First-principles data

hydrolytic cleavage of the Si–O bond in aqueous Si(OH)3-OH, associative reaction in pure water with 2 more waters included explicitly by ωB97M-V/SMD//B3LYP-D4 (remark: this method missed its lab check) -> gas-phase electronic energy component of the Gibbs free energy of activation at 25 °C 30.9 kJ/mol, ΔΔG‡_solv (continuum model, 25 °C) 2.1 kJ/mol, zero-point energy contribution to the Gibbs free energy of activation at 25 °C 14.9 kJ/mol, thermal enthalpy contribution to ΔG‡ at 25 °C -8.2 kJ/mol, ΔG‡ − ΔH‡ at 25 °C (entropic term, −TΔS‡) 58.2 kJ/mol